Calculated properties

Calculations on Na<sub>Si</sub> in 4H-CSi (4H polytype, quasi-cubic (k) Si site, charge -3, no free-carrier scattering, 1e20 defects/cm³, averaged over directions) with PBEsol (partly with r²SCAN force constants) + T-matrix and Boltzmann transport (remark: the same calculation in r2SCAN missed its lab check on dopants that give free carriers; the defect's scattering is probably a little low; from a small supercell, whose images affect the defect strongly) yield a lattice thermal conductivity at 200 K of 371 W/(m K), a lattice thermal conductivity at 400 K of 151 W/(m K) and a lattice thermal conductivity at 600 K of 100 W/(m K).